First-principles data

With detailed balance with unit sticking on optB88-vdW//rev-vdW-DF2, we obtain for CH3CH2CH3 adsorbed on Ir(211) (remark: the same calculation in rev-vdW-DF2 missed its lab check on binding energies) a common logarithm of the desorption rate coefficient k_des in s⁻¹ at 200 °C of 9.4, a common logarithm of the desorption rate coefficient k_des in s⁻¹ at 300 °C of 10.4 and a common logarithm of the desorption rate coefficient k_des in s⁻¹ at 400 °C of 11.1.
With detailed balance with unit sticking on r2SCAN+rVV10//rev-vdW-DF2, we obtain for C2H2/TaSi2(10-12) (Si-terminated) (remark: the same calculation in rev-vdW-DF2 missed its lab check on binding energies) a common logarithm of the desorption rate coefficient k_des in s⁻¹ at 200 °C of -12.3, a common logarithm of the desorption rate coefficient k_des in s⁻¹ at 300 °C of -7.2 and a common logarithm of the desorption rate coefficient k_des in s⁻¹ at 400 °C of -3.6.
Calculations on TiCl4 adsorbed on the Si-terminated TiSi(210) surface (b < c < a) with detailed balance with unit sticking on r2SCAN+rVV10//rev-vdW-DF2 (remark: the same calculation in rev-vdW-DF2 missed its lab check on binding energies) yield a common logarithm of the desorption rate coefficient k_des in s⁻¹ at 200 °C of -8.0, a common logarithm of the desorption rate coefficient k_des in s⁻¹ at 300 °C of -3.6 and a common logarithm of the desorption rate coefficient k_des in s⁻¹ at 400 °C of -0.6.
With detailed balance with unit sticking on optB88-vdW//rev-vdW-DF2, we obtain for RuCp2 adsorbed on Ru(10-11) (remark: the same calculation in rev-vdW-DF2 missed its lab check on binding energies) a common logarithm of the desorption rate coefficient k_des in s⁻¹ at 200 °C of 3.0, a common logarithm of the desorption rate coefficient k_des in s⁻¹ at 300 °C of 5.3 and a common logarithm of the desorption rate coefficient k_des in s⁻¹ at 400 °C of 6.9.
Calculations on adsorbed CH3NC(CH3)NCH2 on the Ni-terminated (100) surface of δ-Ni2Si (axis convention b < a < c) with detailed balance with unit sticking on RPBE//rev-vdW-DF2 (remark: the same calculation in rev-vdW-DF2 missed its lab check on binding energies) yield a common logarithm of the desorption rate coefficient k_des in s⁻¹ at 200 °C of 4.0, a common logarithm of the desorption rate coefficient k_des in s⁻¹ at 300 °C of 6.5 and a common logarithm of the desorption rate coefficient k_des in s⁻¹ at 400 °C of 8.3.
With detailed balance with unit sticking on r2SCAN+rVV10//rev-vdW-DF2, we obtain for CH3C(CH3)O on Ni(111) (remark: the same calculation in rev-vdW-DF2 missed its lab check on binding energies) a common logarithm of the desorption rate coefficient k_des in s⁻¹ at 200 °C of 7.0, a common logarithm of the desorption rate coefficient k_des in s⁻¹ at 300 °C of 9.0 and a common logarithm of the desorption rate coefficient k_des in s⁻¹ at 400 °C of 10.3.
With detailed balance with unit sticking on r2SCAN+rVV10//rev-vdW-DF2, we obtain for SiF3N(CH3)2* on Si-terminated TiSi2(021) (C49 phase, cell with a < c < b) (remark: the same calculation in rev-vdW-DF2 missed its lab check on binding energies) a common logarithm of the desorption rate coefficient k_des in s⁻¹ at 200 °C of 11.8, a common logarithm of the desorption rate coefficient k_des in s⁻¹ at 300 °C of 12.7 and a common logarithm of the desorption rate coefficient k_des in s⁻¹ at 400 °C of 13.2.
Calculations on SiBr3I/Mo3Si(110) (Si-terminated) with detailed balance with unit sticking on optB88-vdW//rev-vdW-DF2 (remark: the same calculation in rev-vdW-DF2 missed its lab check on binding energies) yield a common logarithm of the desorption rate coefficient k_des in s⁻¹ at 200 °C of 7.5, a common logarithm of the desorption rate coefficient k_des in s⁻¹ at 300 °C of 9.1 and a common logarithm of the desorption rate coefficient k_des in s⁻¹ at 400 °C of 10.2.